Computed values

gas-phase reaction Sn(OtBu)4 + HF → SnF(OtBu)3 + tBuOH by transition-state theory on ωB97M-V//PBE0-D3(BJ) (remark: not checked against measurements; the saddle lies below the separated products; the reactants first form a complex; the barrier from the reactants' complex may be much higher) → log10 of the effective first-order rate constant in s⁻¹ for 100 Pa of coreactant at 200 °C 5.1, log10 of the effective first-order rate constant in s⁻¹ for 100 Pa of coreactant at 300 °C 4.7, log10 of the effective first-order rate constant in s⁻¹ for 100 Pa of coreactant at 400 °C 4.4
gas-phase reaction PdCp(allyl) + HF → Pd(allyl)F + CpH by transition-state theory on ωB97M(2)//PBE0-D3(BJ) (remark: not checked against measurements; the saddle lies below the separated products; the barrier from the reactants' complex may be much higher) → log10 of the effective first-order rate constant in s⁻¹ for 100 Pa of coreactant at 200 °C -4.4, log10 of the effective first-order rate constant in s⁻¹ for 100 Pa of coreactant at 300 °C -2.3, log10 of the effective first-order rate constant in s⁻¹ for 100 Pa of coreactant at 400 °C -1.5
gas-phase reaction Ga(NEt2)3 + HF → GaF(NEt2)2 + HNEt2 by transition-state theory on ωB97M-V//PBE0-D3(BJ) (remark: not checked against measurements; the reactants first form a complex; the barrier from the reactants' complex may be much higher) → log10 of the effective first-order rate constant in s⁻¹ for 100 Pa of coreactant at 300 °C 6.6, log10 of the effective first-order rate constant in s⁻¹ for 100 Pa of coreactant at 400 °C 5.9
gas-phase reaction AlI3 + H2S → AlI2(SH) + HI by transition-state theory on CCSD(T)//PBE0-D3(BJ) (remark: not checked against measurements; the saddle lies below the separated products; the barrier from the reactants' complex may be much higher) → log10 of the effective first-order rate constant in s⁻¹ for 100 Pa of coreactant at 200 °C 0.6, log10 of the effective first-order rate constant in s⁻¹ for 100 Pa of coreactant at 300 °C 1.0, log10 of the effective first-order rate constant in s⁻¹ for 100 Pa of coreactant at 400 °C 1.4
the gas-phase reaction CoCp2 + HF → CoCpF + CpH by transition-state theory on CCSD(T)//PBE0-D3(BJ) (remark: not checked against measurements; a ground state's spin is unsure; a large T1 diagnostic; the products need a change of spin; the barrier from the reactants' complex may be much higher) → log10 of the effective first-order rate constant in s⁻¹ for 100 Pa of coreactant at 200 °C -10.3, log10 of the effective first-order rate constant in s⁻¹ for 100 Pa of coreactant at 300 °C -7.9, log10 of the effective first-order rate constant in s⁻¹ for 100 Pa of coreactant at 400 °C -6.2
gas-phase reaction Ga(iPr)3 + H2O → Ga(iPr)2(OH) + C3H8 by transition-state theory on ωB97M-V//PBE0-D3(BJ) (remark: not checked against measurements; the barrier from the reactants' complex may be much higher) → log10 of the effective first-order rate constant in s⁻¹ for 100 Pa of coreactant at 200 °C -2.3, log10 of the effective first-order rate constant in s⁻¹ for 100 Pa of coreactant at 300 °C -1.5, log10 of the effective first-order rate constant in s⁻¹ for 100 Pa of coreactant at 400 °C -0.9
gas-phase reaction SiHMe3 + HF → SiHMe2F + CH4 by transition-state theory on PBE0-D3(BJ) (remark: not checked against measurements; the barrier from the reactants' complex may be much higher) → log10 of the effective first-order rate constant in s⁻¹ for 100 Pa of coreactant at 200 °C -12.6, log10 of the effective first-order rate constant in s⁻¹ for 100 Pa of coreactant at 300 °C -9.9, log10 of the effective first-order rate constant in s⁻¹ for 100 Pa of coreactant at 400 °C -8.0
gas-phase reaction Co(EtCp)2 + H2O → Co(EtCp)(OH) + EtCpH by transition-state theory on ωB97M-V//PBE0-D3(BJ) (remark: not checked against measurements; a ground state's spin is unsure; the products need a change of spin; the barrier from the reactants' complex may be much higher) → log10 of the effective first-order rate constant in s⁻¹ for 100 Pa of coreactant at 200 °C -10.2, log10 of the effective first-order rate constant in s⁻¹ for 100 Pa of coreactant at 300 °C -8.0, log10 of the effective first-order rate constant in s⁻¹ for 100 Pa of coreactant at 400 °C -6.5
gas-phase reaction Mo(NtBu)2(NMe2)2 + HF → Mo(NtBu)2F(NMe2) + HNMe2 by transition-state theory on ωB97M-V//PBE0-D3(BJ) (remark: not checked against measurements; the reactants first form a complex; the barrier from the reactants' complex may be much higher) → log10 of the effective first-order rate constant in s⁻¹ for 100 Pa of coreactant at 200 °C 4.7, log10 of the effective first-order rate constant in s⁻¹ for 100 Pa of coreactant at 300 °C 4.3, log10 of the effective first-order rate constant in s⁻¹ for 100 Pa of coreactant at 400 °C 4.0
gas-phase reaction BCl3 + HF → BFCl2 + HCl by transition-state theory on r2SCAN-D4//PBE0-D3(BJ) (remark: not checked against measurements; the barrier from the reactants' complex may be much higher) → log10 of the effective first-order rate constant in s⁻¹ for 100 Pa of coreactant at 200 °C -2.1, log10 of the effective first-order rate constant in s⁻¹ for 100 Pa of coreactant at 300 °C -1.2, log10 of the effective first-order rate constant in s⁻¹ for 100 Pa of coreactant at 400 °C -0.5
gas-phase reaction MoOF4 + SiH4 → Mo(O)HF3 + SiH3F by transition-state theory on ωB97M(2)//PBE0-D3(BJ) (remark: not checked against measurements) → log10 of the effective first-order rate constant in s⁻¹ for 100 Pa of coreactant at 200 °C -7.2, log10 of the effective first-order rate constant in s⁻¹ for 100 Pa of coreactant at 300 °C -5.4, log10 of the effective first-order rate constant in s⁻¹ for 100 Pa of coreactant at 400 °C -4.1
gas-phase reaction Hf(NMe2)4 + H2S → Hf(NMe2)3(SH) + HNMe2 by transition-state theory on ωB97M-V//PBE0-D3(BJ) (remark: not checked against measurements; the reactants first form a complex; the barrier from the reactants' complex may be much higher) → log10 of the effective first-order rate constant in s⁻¹ for 100 Pa of coreactant at 200 °C 1.6, log10 of the effective first-order rate constant in s⁻¹ for 100 Pa of coreactant at 300 °C 1.6, log10 of the effective first-order rate constant in s⁻¹ for 100 Pa of coreactant at 400 °C 1.7